Calculated properties

PET-OMat-S+D3(BJ) (machine-learned potential) gives ordered GaTe0.5S0.5 (#12) a bulk modulus of 28 GPa.
DFT (PBEsol) predicts that ordered Ga0.8In0.2As (#119) has a bulk modulus of 66 GPa.
DFT (r2SCAN) gives the lanthanum silver silicide La2Ag3Si (#25) (remark: doubtful: it relaxed to a cell whose proportions differ from the given one's by over 8%) a bulk modulus of 66 GPa.
DFT (PBEsol) gives ordered AlP0.8As0.2 (#82) a bulk modulus of 84 GPa.
hybrid DFT (HSE06) gives the Ni-Zn-Ga compound NiZnGa (#131) a bulk modulus of 112 GPa.
MACE-MPA-0 (machine-learned potential) predicts that the Mg-In-Zr-Ag compound MgInZr8Ag2 (#139) has a bulk modulus of 81 GPa.
DFT-LDA gives rock-salt BaTe (Fm-3m) a bulk modulus of 35 GPa. Experiment gives it a bulk modulus of 35.8 GPa.
MACE-MPA-0 (machine-learned potential) predicts that Zr6PtAg (Pm-3) has a bulk modulus of 121 GPa.
PET-MAD-S 1.6 (machine-learned potential) gives the strontium gold arsenide Sr2AuAs (#166) a bulk modulus of 30 GPa.
DFT (PBEsol) predicts that the Mo-Ir compound MoIr (#123) has a bulk modulus of 343 GPa.
DFT (PBEsol) gives BeAg2SnS4 (I-42m) a bulk modulus of 70 GPa.
MACE-MPA-0 (machine-learned potential) gives the Hf-Rh-Pt-Zn compound HfRhPtZn (#119) a bulk modulus of 196 GPa.
rVV10 predicts that Al3Ga3S3SeTe2 (#157) has a bulk modulus of 30 GPa.
DFT (PBEsol) gives ZnYGaSe2STe (P1) a bulk modulus of 38 GPa.
DFT (PBEsol) predicts that Cl5Rb2STa (#107) has a bulk modulus of 13 GPa.
DFT (PBEsol) gives Y2W2Se9 (P-1) a bulk modulus of 38 GPa.